[LDA] Nb4Rh4Bi3Sb in P-43m, #215: electronic DOS in a window of about ±0.4 eV centered on the Fermi energy = 1.176 states/eV per atom, maximum spin magnetic moment on a single atom = 0.001 μ_B
[PBEsol] LaAu2Zn2 in I4/mmm, +1.5% uniaxial strain along [001], other dimensions held (remark: without LO-TO splitting): ω_max(Γ) = 158 cm^-1
[SOGGA] Sc2InAlN4 in Pm: formation energy from the elements = -1.2 eV per atom
[r2SCAN+D3(BJ)] SrCaI4 in P2/m, +2% biaxial strain in the (100) plane (remark: without LO-TO splitting): ω_max(Γ) = 186 cm^-1
[HSE06] ordered Ge0.2Si0.8C in I-4m2, #119, fixed SnSi4C5 cell: calculated smallest direct gap = 2.520 eV
[MS-B86bl] Ta3Ni in Pm-3n, #223, fixed V3Ni cell: net spin moment = 0.0 μB per atom
[Stillinger-Weber (force field)] CdS in R3m, +2.25% biaxial strain in the (0001) plane, other dimensions held: lowest zone-center optical phonon frequency (negative if imaginary) = 53.04 cm^-1
[PBEsol] Fe3Ni5 in P2/m, #10: net spin moment = 1.4 μB per atom
[LDA] NaInSnF6 in P312, #149: m_e* = 0.62 m_0
[PBEsol] Ag2HgSiSeTe3 in Cm, #8: bulk modulus = 42 GPa
[PET-OMAD-S (machine-learned potential)] germanium diarsenide in Pa-3, #205: bulk modulus = 65 GPa
[r2SCAN] Zn2PSe4 in I-42m, #121: calculated bandgap energy = 0.0 eV
[PET-OMAD-S (machine-learned potential)] IrSnTe4 in C2/m, #12: volume = 27 Å3/atom
[r2SCAN] ordered CdS0.8Se0.2 in R3m, #160 (remark: without LO-TO splitting): ω_max(Γ) = 294 cm^-1
[rev-vdW-DF2] W4Pt in R-3m: electronic DOS in a window of about ±0.2 eV centered on the Fermi energy = 0.952 states/eV per atom
[r2SCAN] YScCu2O2S2 in P4mm, #99: volume = 14 Å3/atom
[r2SCAN] ZnN6 in C2, #5, uniaxial [100] strain of +3%: lowest zone-center optical phonon frequency (negative if imaginary) = 59.75 cm^-1, average electronic part of the relative permittivity = 2.921, mean long-wavelength refractive index = 1.709
[LDA] Ta4GaC2As in P-6m2, #187: formation energy from the elements = -0.6 eV per atom
[r2SCAN] BeCd3O4 in I-42m, #121: lowest zone-center optical phonon frequency (negative if imaginary) = 83.27 cm^-1
[LDA] ordered MgBr0.5I1.5 in Pm, #6, uniaxial [010] strain of +3%: calculated smallest direct gap = 3.259 eV
[HSE06] HfZrPtSe6 in Cm: calculated bandgap energy = 1.2 eV
[PBEsol] InB3N4 in P-43m, #215: m_e* = 0.93 m_0
[HISS+SOC] CdZn4Se2Te3 in R3m, #160: volume = 27 Å3/atom
[r2SCAN+D3(BJ)+SOC] TaRh2B4 in Immm, #71, uniaxial [001] strain of +0.75%: electronic DOS in a window of about ±0.2 eV centered on the Fermi energy = 0.208 states/eV per atom, strain energy = 0.736 meV per atom, uniaxial stress σ (positive in tension) = 3.513 GPa